GW (G₀W₀@PBE) run on 2H-GaS, P63/mmc starting geometry finished: calculated energy band gap = 2.34 eV; vs experiment: band gap 2.5 eV
SCAN run on Pt6Si5 (P21/m), uniaxially strained by -3% along [010], zero transverse strain finished: calculated energy band gap = 0.00 eV
PBE0 run on ZnSnSi2O7 (C2) finished: calculated energy band gap = 5.53 eV
rev-vdW-DF2 run on PbGe4Se5 (I4/mmm) finished: calculated energy band gap = 0.00 eV